Calculated properties

With HSE06, we obtain for orthorhombic gallium dibromide in Pnna a computed Eg (direct) of 3.72 eV and a computed band gap with SOC of 3.70 eV.

Calculations on orthorhombic TeOF2 in Pnna with r2SCAN+rVV10 yield an energy above the hull (EAH) of 115 meV/atom, a cohesive energy of the solid of 3.53 eV per atom, a calculated density of 4.42 g/cc and a heat of formation with spin-orbit effects included of -1.735 eV per atom.